First-principles data

binary-encounter-Bethe (BEB) theory on Hartree-Fock orbitals with an ωB97M-V threshold gives gaseous ZrF4(SMe2) (name: (dimethyl sulfide)tetrafluorozirconium) (remark: not checked against measurements; Hartree-Fock's electronic state may differ from DFT's) a total electron-impact ionization cross section at the peak of 15.0 Å² and an electron energy at the ionization cross section maximum of 96 eV.
harmonic transition-state theory on RPBE//rev-vdW-DF2 gives the surface reaction CH₃C_ads → CH₃_ads + C_ads at the Hf/N-terminated (100) surface of HfN (remark: the program warned about an electronic state) a base-10 logarithm of the forward reaction rate constant in s⁻¹ at 200 °C of -0.8, a base-10 logarithm of the forward reaction rate constant in s⁻¹ at 300 °C of 1.7, a base-10 logarithm of the forward reaction rate constant in s⁻¹ at 400 °C of 3.5 and a log10 kb (s⁻¹ per site, unit coverages) at 300 °C of -3.3.
r2SCAN+rVV10//rev-vdW-DF2 gives the reaction of gaseous Ni(CH₂CHCH₂)₂ with 6 SiH₂Cl₂(g) to give solid NiSi₂, 4 SiHCl₃(g), 2 CH₃CHCH₂(g) and 3 H₂(g) (remark: this method missed its lab check, putting depositions too far uphill) a reaction energy without zero-point or thermal corrections of -3.33 eV, a reaction free energy at 200 °C with each gas at 1 bar of -4.23 eV, a reaction free energy at 300 °C with each gas at 1 bar of -4.42 eV and a reaction free energy at 400 °C with each gas at 1 bar of -4.62 eV.
r2SCAN+rVV10 with PBEsol's Born charges and ε∞ gives perovskite-structured CaTiO₃ ((001) film at 0% biaxial strain, space group Pnma, pseudocubic axes a ≤ b, single domain at 0 K and fixed strain) (remark: this method missed its lab check; functionals disagree over twofold along one direction; r2SCAN+rVV10 overestimates undoped CaTiO3's permittivity) a lowest principal static dielectric constant of 382, a middle eigenvalue of ε_static of 405 and a static dielectric constant κ along the highest-permittivity principal axis of 540.
PBEsol gives Mn at the Σ7 (111) twist grain boundary in fcc Cu (0.86 solute atoms per nm²) (remark: the same calculation in r2SCAN missed its lab check) an impurity segregation energy at its preferred segregation site, relative to its preferred site in bulk copper (negative if bound) of -0.01 eV.
RPBE at r2SCAN's lattice gives a B–Ti defect pair (B_Mg–Ti_Mg) in MgO (magnesium oxide) (charge +2, C1 but nearly Cs symmetry, local vibrational mode: the 3rd highest of 4, mostly of atoms other than the defect's B) (remark: its lab check passed, but had no case like this) a harm. freq. of 841 cm^-1.
scalar-relativistic LDA gives a single gas-phase pair of neutral Tc and Te atoms (lowest electronic state found, relative to the separate atoms) (remark: not checked against measurements) an E_int at R = 1.4 Å of 45.21 eV, an E_int at R = 1.5 Å of 28.24 eV, an E_int at R = 1.6 Å of 16.44 eV, an E_int at R = 1.8 Å of 3.677 eV, an E_int at R = 2 Å of -1.710 eV and an E_int at R = 2.2 Å of -4.009 eV.
PBE0-D3(BJ)//ωB97X-D3(BJ) predicts that the gas-phase abstraction RhF6 + CH3 → RhF5 + CH3F (remark: the same calculation in ωB97M-V missed its lab check on transition metals' reaction enthalpies) has a ΔH of reaction at 298 K of -271.3 kJ/mol.
HSE06 gives an As dangling bond (backed by one Al, one Ga and one In) with S in place of the As near the interface of Al2O3 on As-terminated In0.5Ga0.5As(001) (0.8 Å into the In0.5Ga0.5As from interface 2, the lower As-terminated (001) face of In0.5Ga0.5As against Al2O3) (remark: one site in one model) a net spin polarization N↑ − N↓ in charge state 0 of 0.00 μ_B, a shortest bond length of the S atom, to Ga, charge state 0 of 2.378 Å and an intrinsic atomic orbital (IAO) partial charge of S in charge state 0 of -0.38 e.
r2SCAN+rVV10 gives Pb adatom on a free-standing 1H-MoS₂ monolayer with a V_S2 column vacancy (top and bottom S of the same column missing) (remark: not checked against measurements) a ΔE‡ for passage through the sheet, relative to the landing site of 4.55 eV.
RPBE-D3//r2SCAN+rVV10 gives HCl adsorbed on fluorinated α-Al₂O₃(1-102) with 8.2 terminal F and 8.2 bridging F per nm² (coverage 0.82 per nm², intact) (remark: not checked against measurements; the surface is metastable, as it has a lower form) an adsorption energy E_ads (negative = exothermic) of -0.18 eV.
harmonic transition-state theory on optB88-vdW//rev-vdW-DF2 predicts that CH₃C(CH₂)CH₂_ads → TMM_ads + H_ads on the (10-11) face of Ru (tmm: trimethylenemethane) (remark: the same calculation in rev-vdW-DF2 missed its lab check on barriers) has a base-10 logarithm of the forward reaction rate constant in s⁻¹ at 200 °C of 9.0, a base-10 logarithm of the forward reaction rate constant in s⁻¹ at 300 °C of 9.7, a base-10 logarithm of the forward reaction rate constant in s⁻¹ at 400 °C of 10.1 and a log10 kb (s⁻¹ per site, unit coverages) at 300 °C of 5.8.
ωB97M-V//ωB97X-D3(BJ) gives gaseous Si(OMe)2(OtBu) (name: (tert-butoxo)dimethoxosilicon) a change in cation energy upon geometry optimization from the neutral structure of -1.61 eV and an anion relaxation energy (E_relaxed − E_neutral geometry) of -0.95 eV.
r2SCAN+rVV10 gives one Li atom on free-standing monolayer 1H-MoS2 with a vacancy of one Mo and three of its S neighbours (cut from the upper face) (remark: not checked against measurements; leaving the opening costs more) a through-sheet diffusion barrier from above, starting at the landing site of 0.27 eV and a through-sheet diffusion barrier from below, starting at the landing site of 0.30 eV.
rev-vdW-DF2//r2SCAN+rVV10 predicts that 1,3-dimethylimidazol-2-ylidene adsorbed on α-cristobalite SiO2(101) with 2.4 OSiMe3 and 2.4 OH per nm² (coverage 0.61 per nm², intact) (remark: not checked against measurements; distant slab atoms move, so it may depend on the cell's size; one of several forms of this termination) has an adsorption energy E_ads (negative = exothermic) of -1.06 eV.
r2SCAN+rVV10 gives the band of the bend of OH bonded to Sn (6 modes per cell) on hydroxylated rutile SnO2(110), with 4.7 terminal OH and 4.7 bridging OH per nm² (1.3 nm² cell) (remark: not checked against measurements) an infrared intensity per cell for polarization perpendicular to the surface of 120 km/mol.
r2SCAN ΔSCF on r2SCAN+rVV10 geometries gives a Hf atom (bonded to 4 F, and to 3 O of the surface) of intact adsorbed HfF4 on OH-covered 4H-SiC (0001) face (one OH per topmost silicon atom) (coverage 1.02 per nm²) (remark: its lab check passed, but had no case like this; an idealized termination; its calibration, in a metal, may not carry over; less sure for a transition metal in a compound) a Hf 4f7/2 BE (vs. E_vac of the adsorbate-free surface, one-point calibration to experiment) of 22.02 eV.
r2SCAN+rVV10 predicts that a surface W atom (bonded to 10 W, and to C and O of the adsorbate; 0.2 Å above the adsorbate-free surface's top heavy atom; one of 2 alike) beside reacted acetic acid (split into C2H4O (on W) and O (on W)) on bare W(110) slab (coverage 0.88 per nm²) (remark: other products may be lower) has a shortest W–W bond of 2.71 Å, a d_max(W–W) of 3.23 Å, a W–C bond length to the adsorbate of 2.10 Å and a W–O bond length to the adsorbate of 2.12 Å.
HSE06 on r2SCAN+rVV10 geometries predicts that t-HfO₂:La (P42/nmc) with 12.5% La on the cation sublattice and 3.12% charge-compensating V_O on the O sublattice (stress-free, one quasi-random Hf28La4O62 cell) (remark: not checked against measurements; the tetragonal cell is distorted, and is tetragonal only on average; nearer to cubic than to tetragonal) has a HOMO energy relative to the polar Pca2_1 phase, anion-aligned of -0.03 eV and an E_CBM − E_CBM(polar Pca21 phase), aligned at the anions of -0.08 eV.
harmonic transition-state theory on RPBE//rev-vdW-DF2 gives the reaction Al(CH3CH(CH2)CH3)(N(CH3)2)* → Al(N(CH3)2)* + CH3CH(CH2)CH3* on Al/Sc-terminated Al3Sc(111) (remark: the barrier may be too low, as DFT didn't follow the whole path) a base-10 logarithm of the forward reaction rate constant in s⁻¹ at 200 °C of -2.6, a base-10 logarithm of the forward reaction rate constant in s⁻¹ at 300 °C of 0.0, a base-10 logarithm of the forward reaction rate constant in s⁻¹ at 400 °C of 1.9 and a log10 kb (s⁻¹ per site, unit coverages) at 300 °C of 2.4.
r2SCAN-D4//ωB97X-D3(BJ) predicts that gaseous RhCp(OH2) (name: aqua(cyclopentadienyl)rhodium) (remark: not checked against measurements) has an ionisation energy (vertical) of 6.13 eV, an AIE of 5.81 eV, an EA_v of 0.26 eV, an electron affinity (adiabatic, anion in loosely held pieces) of 0.53 eV and an anion VDE (anion is a weakly bound complex of fragments) of 1.16 eV.
PBE0-D3(BJ)//ωB97X-D3(BJ) predicts that the gas-phase dissociative ionization e⁻ + HfCpCl3 → HfCpCl2⁺ + Cl + 2 e⁻ (remark: not checked against measurements) has a thermodynamic threshold energy at 0 K of 11.73 eV.
r2SCAN+rVV10 gives the reaction Sc* + 3 F* + 2 HCOOH(g) → Sc vacancy + ScF(HCOO)2(g) + 2 HF(g) at a top Sc atom (originally bonded to 5 F) on five-coordinate site of ScF₃(100) (1.62 nm² cell) (remark: this method missed its lab check on which materials etch; the vacancy's form may be peculiar to r2SCAN+rVV10) an overall reaction energy per removed atom of 4.94 eV.
ωB97M-V/SMD//B3LYP-D4 with no outer waters predicts that the aqueous conversion of [Bi(NH3)2(H2O)6]³⁺ (dodecahedral, singlet) to [Bi(NH3)2(H2O)5]³⁺ (pentagonal bipyramidal, singlet) (balanced by liquid water) (remark: not checked against measurements) has a Gibbs energy change under standard-state conditions at 25 °C of -2.9 kJ/mol.